First-principles data

compound; symmetry; theory; G-modulus [GPa]; Young modulus [GPa]
MgCo₄NiSi₂; P4/mmm, No. 123; DFT (PBEsol); 85; 224
Zr₆Ta₂NbC₂N₇; R3m, No. 160; r2SCAN meta-GGA; 169; 424
BaTh2O2N2; R-3m; r2SCAN meta-GGA; 58; 151
Fe4Rh3Ir9; P4/mmm; r2SCAN meta-GGA; 166; 418
Ba₄LaNi₃O₁₂; R-3m, No. 166; r2SCAN meta-GGA; 35; 94
YMn₃Au₂; P6/mmm, No. 191; r2SCAN meta-GGA; 48; 123
Zr8MnRu3O2; R-3m; r2SCAN meta-GGA; 75; 196
iron(III) arsenate (FeAsO₄); C222₁, No. 20; r²SCAN+U+rVV10; 14; 31
Ni₃Pd₂Cu₃; P4mm, No. 99; r2SCAN meta-GGA; 69; 185
ZrIn; P4/mmm, No. 123; r2SCAN meta-GGA; 55; 140
ZnFeMoO₄; Imma, No. 74; r²SCAN+U; 57; 154
MgW₉O₂₄; R3, No. 146; r²SCAN+U; 22; 58
h-indium manganite; P6₃cm, No. 185; r2SCAN meta-GGA; 70; 186
Co2SbO6; P-31m; r2SCAN meta-GGA; 131; 335
Cs₂TeI₄Cl₂; C2/m, No. 12; r2SCAN meta-GGA; 5; 12
MnNiAs; P-62m; r2SCAN meta-GGA; 51; 134